Computed values

According to DFT-r2SCAN, CaCl2-type platinic oxide has a lowest optical phonon frequency at Γ (imaginary shown as negative) of 175.9 cm^-1.
According to vdW-DF2, MnAlF5 (Immm, No. 71) has a largest atomic spin magnetic moment of 4.575 Bohr magnetons. When MnAlF5 (phase not stated) is measured, the ordered moment is 4.05 μB (for Mn, 1.2 K).
According to evGW0@PBEsol, orthorhombic lanthanum yttriate (Pnma, No. 62) (under biaxial strain of +1.2% in the (001) plane) has a calculated E_gap of 7.9 eV.
At the DFT-PBEsol level, YScAlN3 (P3m1, No. 156) (ε_[0001] = -2%, uniaxial) shows a strain energy of 5.564 meV atom⁻¹ and a longitudinal stress in uniaxial tension (+) or compression (−) of -7.731 GPa.